First-principles data

DFT (r2SCAN) predicts that the complex formed by a lattice vacancy and an interstitial boron atom in gold (Au) (space group No. 225) (remark: not checked against measurements) has a formation energy above that of the most favorable B site of 0.33 eV.